DFT results

compound & space group & case & method & result & observed \\
\hline
Zr₃C₂ & P4/mbm, tetragonal & - & PBEsol & density of electronic states g(E) within roughly 0.2 eV on either side of the Fermi level 0.550 states/eV per atom; Voigt–Reuss–Hill shear modulus 114.8 GPa; modulus of elasticity (Hill average) 284.7 GPa; elastic constant C11 367.7 GPa; elastic constant C12 83.89 GPa; elastic constant C13 100.6 GPa & - \\
D023 MnPd3 & I4/mmm & +1% biaxial strain in the (100) plane & r²SCAN & density of electronic states g(E) within roughly 0.2 eV on either side of the Fermi level 0.710 states/eV per atom; DOS spin polarization near EF -29.15 %; largest single-site spin moment (m_max) 4.192 μB; E_strained − E_unstrained 1.329 meV per atom; average in-plane stress (tensile positive) 1.303 GPa & unstrained MnPd3 (tetragonal, I4/mmm): ordered moment 4.1 μB (for Mn, 77 K) \\
UNi₄Al & F4̄3m, cubic & - & HSE06 & density of electronic states g(E) within roughly 0.2 eV on either side of the Fermi level 0.617 states/eV per atom & - \\
gamma''-NbNi₃ & - & biaxially strained by +1.5% in the (001) plane & PBEsol & density of electronic states g(E) within roughly 0.2 eV on either side of the Fermi level 0.436 states/eV per atom; average Fermi velocity 3.930 10⁵ m/s; E_strained − E_unstrained 5.027 meV per atom; average in-plane stress (tensile positive) 4.623 GPa & - \\
FePd₆Sb & P4/mmm, tetragonal & - & r²SCAN & density of electronic states g(E) within roughly 0.2 eV on either side of the Fermi level 0.530 states/eV per atom; DOS spin polarization near EF -45.59 %; largest single-site spin moment (m_max) 3.582 μB & - \\
Sb₂GaP₂As & Imm2, orthorhombic & - & PBEsol & density of electronic states g(E) within roughly 0.2 eV on either side of the Fermi level 0.288 states/eV per atom & - \\
BaAgCuAs₂ & P4/nmm, tetragonal & - & PBEsol & density of electronic states g(E) within roughly 0.2 eV on either side of the Fermi level 0.420 states/eV per atom; Voigt–Reuss–Hill shear modulus 37.39 GPa; modulus of elasticity (Hill average) 96.51 GPa; elastic constant C11 112.7 GPa; elastic constant C12 58.34 GPa; elastic constant C13 58.00 GPa & - \\
Cr₂Ir & Fd3̄m, cubic & biaxially strained by -0.5% in the (001) plane & HSE06 & density of electronic states g(E) within roughly 0.2 eV on either side of the Fermi level 0.470 states/eV per atom; E_strained − E_unstrained 0.946 meV per atom; average in-plane stress (tensile positive) -2.643 GPa & - \\